Computed values

| Crystal | Space group | Theory | Result |
|---|---|---|---|
| orthorhombic TaRuSi (tantalum ruthenium silicide) | Ima2 | DFT (r2SCAN) | density of states within about 0.4 eV of the Fermi level 0.648 states/eV per atom |
| Si2GeO6 | C2 | DFT (PBEsol) | mean electron mass 0.52 electron masses |